Within r2SCAN+U, MgNiCoO4 (Imma) is found to have a logarithmic derivative of the magnetic moment with respect to volume of 3.09 and a B of 187 GPa. Within r2SCAN+rVV10 shifted to the HSE06 gap, C8H20Br4N2Pb (P21/c) is found to have a static refractive index n(0) of 1.81, a clamped-ion dielectric permittivity ε(∞) of 3.29, a real part of the complex refractive index at 589 nm of 1.87, an optical birefringence (λ → ∞) of 0.035, a refractive-index anisotropy at 589 nm of 0.052 and a V_d of 17.